Computed values

a-HfO2 (6.7 OH/nm²), reaction O-H* + HfCl4 → O-HfCl3* + HCl at a full inhibitor layer of benzotriazole (bound by benzotriazole + OH* → C6H4N3* + H2O; 4.2 per nm²), less one molecule per cell,, lateral cell area 1.19 nm², under 10 Pa of gas; transition-state theory on r2SCAN+rVV10 (remark: not checked against measurements; an unconfirmed saddle; one patch of a glass that a learned potential made; with estimated vibrations); lg(r_net / s⁻¹) per site, competing pathways excluded, T = 150 °C: -0.8; lg(r_net / s⁻¹) per site, competing pathways excluded, T = 250 °C: -1.0; lg(r_net / s⁻¹) per site, competing pathways excluded, T = 350 °C: -1.1